Formula	Symmetry	System	Theory	Result
rhombohedral CdSiN2	R3m	-	MACE-MPA-0 (machine-learned potential)	volume 12.6 Å³ per atom
triclinic Se5S	P1	+1% uniaxial strain along [001]	HSE06@PBE	computed band gap 1.74 eV
tetragonal TiSiC2	P-4m2	-	r2SCAN+rVV10	elastic Debye temperature 654.1 K
Cr3Se4	-	nanosheet, +2% uniaxial strain along a shortest lattice vector	DFT-PBEsol	density of states within about 0.2 eV of the Fermi level 0.452 states/eV per atom; spin polarisation near the Fermi level 95.94 %; largest spin moment on one atom 3.284 μB; energy relative to the unstrained cell 1.992 meV/atom; uniaxial stress, positive in tension 2.067 N/m